Within r²SCAN+rVV10, the reaction Si-O + H2 → Si-H + H-O of one molecule with one Si-O bond in amorphous phase of SiO2 (before reaction, molecule next to a 1.62 Å scissile bond chosen as representative, where the attacked silicon has 4 O ligands and the leaving oxygen binds 2 Si at 139° to the bond) (remark: a learned potential made the glass) is found to have a distance between the attacked Si and the leaving O of 1.62 Å, a Si···H separation of the attacked centre and the guest molecule's attacking atom of 3.26 Å, a H(attacking)–H(transferred) distance of 0.74 Å and a d(O_leaving–H_transferred) of 2.69 Å.

The reaction Si-O + H2O → Si-OH + H-O of one molecule with one Si-O bond in amorphous Si40O70 cell representing SiOₓ at x = 1.75 (at one 1.64 Å bond picked for a low transition state and for a low product, with the attacked Si bonded to 3 O and 1 Si, and the leaving O to 2 Si at an angle of 139° to the bond, with the molecule beside it, before it reacts) was studied in r²SCAN+rVV10 (remark: the glass is a bond-switching model), where its distance between the attacked Si and the leaving O equals 1.64 Å, its distance between the attacked Si and the O of the molecule equals 3.26 Å, its distance between the O of the molecule and the transferred H equals 0.97 Å and its d(O_leaving–H_transferred) equals 3.02 Å.

Within r²SCAN+rVV10, the reaction Si-O + NH3 → Si-NH2 + H-O of one molecule with one Si-O bond in porous methylated silica glass (SiCOH) containing two CH3 groups per three Si (modeled by Si27C18O45H54) (single typical site, bond length 1.63 Å, target Si coordination: 4 O, leaving O coordination: 2 Si, bond angle at O: 137°, evaluated for the reaction product) (remark: the glass is a bond-switching model) is found to have a distance between the attacked Si and the leaving O of 3.78 Å, a distance between the attacked Si and the N of the molecule of 1.73 Å, a distance between the N of the molecule and the transferred H of 1.56 Å and a d(O_leaving–H_transferred) of 1.02 Å.

Within r²SCAN+rVV10, the reaction Si-O + NH3 → Si-NH2 + H-O of one molecule with one Si-O bond in Si28B6P4O75 model of BPSG with three B and two P for every 14 Si (at one 1.63 Å bond picked for a low transition state, with the attacked Si bonded to 4 O, and the leaving O to 1 P and 1 Si at an angle of 151° to the bond, in the product) (remark: the glass is a bond-switching model) is found to have a distance between the attacked Si and the leaving O of 3.22 Å, a distance between the attacked Si and the N of the molecule of 1.74 Å, a distance between the N of the molecule and the transferred H of 1.51 Å and a d(O_leaving–H_transferred) of 1.06 Å.

The reaction Si-O + NH3 → Si-NH2 + H-O of one molecule with one Si-O bond in fluorosilicate glass (SiOF) with 7% F (modelled as Si36F8O68) (at one 1.63 Å bond picked for a low transition state and for a low product, with the attacked Si bonded to 4 O, and the leaving O to 2 Si at an angle of 123° to the bond, in the product) was studied in r²SCAN+rVV10 (remark: the glass is a bond-switching model), where its distance between the attacked Si and the leaving O equals 3.21 Å, its distance between the attacked Si and the N of the molecule equals 1.72 Å, its distance between the N of the molecule and the transferred H equals 1.70 Å and its d(O_leaving–H_transferred) equals 1.00 Å.

The reaction Si-O + HBr → Si-Br + H-O of one molecule with one Si-O bond in amorphous phase of Si2N2O (selected typical bond: 1.63 Å, target Si coordination: 2 O and 2 N, leaving O coordination: 2 Si, bond angle at that O: 135°, reported for the reaction's final state) was studied in r²SCAN+rVV10 (remark: a learned potential made the glass), where its distance between the attacked Si and the leaving O equals 2.98 Å, its distance between the attacked Si and the Br of the molecule equals 2.16 Å, its distance between the Br of the molecule and the transferred H equals 3.16 Å and its d(O_leaving–H_transferred) equals 0.98 Å.

Within r²SCAN+rVV10, the reaction Si-O + HBr → Si-Br + H-O of one molecule with one Si-O bond in organosilicate glass (SiCOH) with 25% of the bridging O atoms replaced by CH2 (Si32C16O48H32 supercell) (before reaction, molecule next to a 1.62 Å scissile bond chosen as representative, where the attacked silicon has 4 O ligands and the leaving oxygen binds 2 Si at 144° to the bond) (remark: the glass is a bond-switching model) is found to have a distance between the attacked Si and the leaving O of 1.63 Å, a distance between the attacked Si and the Br of the molecule of 3.25 Å, a distance between the Br of the molecule and the transferred H of 1.43 Å and a d(O_leaving–H_transferred) of 2.72 Å.

The reaction Si-O + HCl → Si-Cl + H-O of one molecule with one Si-O bond in phosphosilicate glass with one P to eight Si (modelled as Si32P4O74) (at one 1.63 Å bond picked as typical, with the attacked Si bonded to 4 O, and the leaving O to 2 Si at an angle of 156° to the bond, with the molecule beside it, before it reacts) was studied in r²SCAN+rVV10 (remark: the glass is a bond-switching model), where its distance between the attacked Si and the leaving O equals 1.63 Å, its distance between the attacked Si and the Cl of the molecule equals 4.27 Å, its distance between the Cl of the molecule and the transferred H equals 1.29 Å and its d(O_leaving–H_transferred) equals 3.92 Å.

Within r²SCAN+rVV10, the reaction Si-OH + H2 → Si-H + H2O of one molecule with one Si-OH bond in amorphous SiO2 with one OH group to six Si (modelled as Si36O75H6) (at one 1.62 Å bond picked for a low transition state, with the attacked Si bonded to 4 O, and the leaving O to 1 H and 1 Si at an angle of 118° to the bond, with the molecule beside it, before it reacts) (remark: the glass is a bond-switching model) is found to have a distance between the attacked Si and the leaving O of 1.62 Å, a Si···H separation of the attacked centre and the guest molecule's attacking atom of 3.43 Å, a H(attacking)–H(transferred) distance of 0.74 Å and a d(O_leaving–H_transferred) of 2.85 Å.

The reaction Si-O + H2O → Si-OH + H-O of one molecule with one Si-O bond in amorphous phase of MgSiO3 (at one 1.71 Å bond picked for a low product, with the attacked Si bonded to 4 O, and the leaving O to 2 Si and 1 Mg at angles of 112° and 112° to the bond, with the molecule beside it, before it reacts) was studied in r²SCAN+rVV10 (remark: a learned potential made the glass; other bonds change too), where its distance between the attacked Si and the leaving O equals 1.70 Å, its distance between the attacked Si and the O of the molecule equals 3.51 Å, its distance between the O of the molecule and the transferred H equals 0.98 Å and its d(O_leaving–H_transferred) equals 2.98 Å.

Within r²SCAN+rVV10, the reaction Si-O + HBr → Si-Br + H-O of one molecule with one Si-O bond in amorphous organosilicate dielectric (SiCOH) containing one -CH3 group per silicon atom (simulated as Si22C22O33H66) (at one 1.65 Å bond picked for a low product, with the attacked Si bonded to 3 O and 1 C, and the leaving O to 2 Si at an angle of 128° to the bond, at the transition state) (remark: the glass is a bond-switching model) is found to have a distance between the attacked Si and the leaving O of 2.21 Å, a distance between the attacked Si and the Br of the molecule of 2.49 Å, a distance between the Br of the molecule and the transferred H of 2.14 Å and a d(O_leaving–H_transferred) of 0.99 Å.